formula & space group & system & method & remark & result \\
\hline
Ag2CuSn & Pmm2 & -1% uniaxial strain along [001] & DFT (PBE) & - & near-Fermi-level density of states (DOS, window half-width ≈ 0.2 eV) 0.266 states/eV per atom \\
trigonal Ga$_{2}$AlN$_{2}$As & P3m1 & - & DFT (r2SCAN) & - & near-Fermi-level density of states (DOS, window half-width ≈ 0.2 eV) 0.161 states/eV per atom \\
AuLiZn2 & Fm-3m & on the lattice of AuScZn2 & vdW-DF-cx & - & near-Fermi-level density of states (DOS, window half-width ≈ 0.2 eV) 0.269 states/eV per atom; mean Fermi velocity ⟨v$_{F}$⟩ 12.09 10⁵ m/s; polycrystalline shear modulus in the Voigt-Reuss-Hill approximation 20.81 GPa; E$_{VRH}$ 55.62 GPa; C$_{11}$ 62.00 GPa; C$_{12}$ 53.92 GPa \\
TaW3Ag & Cm & -2% uniaxial strain along [001] & DFT (PBEsol) & doubtful: the average over energy may be far from the value at the Fermi level itself, and can even change the other way & near-Fermi-level density of states (DOS, window half-width ≈ 0.2 eV) 0.637 states/eV per atom \\
hexagonal HfNbCN & P$\bar{6}$m2 & - & DFT (LDA) & - & near-Fermi-level density of states (DOS, window half-width ≈ 0.2 eV) 0.376 states/eV per atom; mean Fermi velocity ⟨v$_{F}$⟩ 6.126 10⁵ m/s \\
ZrMoSe2Te2 & - & sheet & DFT (PBEsol) & - & near-Fermi-level density of states (DOS, window half-width ≈ 0.2 eV) 0.633 states/eV per atom \\
Na6ZnGa2 & R-3m & - & DFT (PBE) & - & near-Fermi-level density of states (DOS, window half-width ≈ 0.2 eV) 0.419 states/eV per atom; polycrystalline shear modulus in the Voigt-Reuss-Hill approximation 7.06 GPa; E$_{VRH}$ 18.57 GPa; ν$_{H}$ 0.314; longitudinal wave speed c$_{L}$ in a polycrystal 3.339 km/s; transverse acoustic velocity v$_{T}$ in polycrystalline form 1.738 km/s \\
hexagonal ReSSe & P6$_{3}$mc & - & r2SCAN+rVV10 & doubtful: it relaxed to a cell whose proportions differ from the given one's by over 8% & near-Fermi-level density of states (DOS, window half-width ≈ 0.2 eV) 0.932 states/eV per atom \\
HgBeS2 & P4/mmm & - & DFT (PBEsol) & - & near-Fermi-level density of states (DOS, window half-width ≈ 0.2 eV) 0.249 states/eV per atom; mean Fermi velocity ⟨v$_{F}$⟩ 6.754 10⁵ m/s \\
ScPt3B & Pm-3m & on the lattice of ScRh3B & DFT (r2SCAN) & doubtful: the average over energy may be far from the value at the Fermi level itself, and can even change the other way & near-Fermi-level density of states (DOS, window half-width ≈ 0.2 eV) 0.567 states/eV per atom \\
monoclinic CoNi$_{3}$GeSi$_{3}$ & Pm & under biaxial strain of +2% in the (001) plane, other dimensions fixed & DFT (r2SCAN) & doubtful: the average over energy may be far from the value at the Fermi level itself, and can even change the other way & near-Fermi-level density of states (DOS, window half-width ≈ 0.2 eV) 0.278 states/eV per atom \\
monoclinic Pt$_{2}$GeSi & P2$_{1}$/m & (010) plane strained biaxially by +0.5% & DFT (PBE) & - & near-Fermi-level density of states (DOS, window half-width ≈ 0.2 eV) 0.272 states/eV per atom; E$_{strain}$ 0.449 meV per atom; mean biaxial stress (tension positive) 0.996 GPa \\